Compound	Case	Functional	Remark	ΔE_seg for the lowest-energy segregation site, bulk RuAl substitutional reference (negative = attractive) [eV]
Ru-site S at the coincidence interface of RuAl(110) on O-terminated α-quartz SiO2(0001)	interfacial solute density of one atom per 1.26 nm², 10:6 surface cells in coincidence at 0°, SiO2 side strained by 1.1% and -1%	PBEsol	not checked against measurements; an idealized interface, with no sites tried inside the SiO2; the partner has distorted; the interface was relaxed in a higher electronic state	-3.62
Al-substituting P at the [001] symmetric tilt Σ5 (210) grain boundary in CsCl-type RuAl	A = 1.19 nm² per solute	RPBE	not checked against measurements	-0.80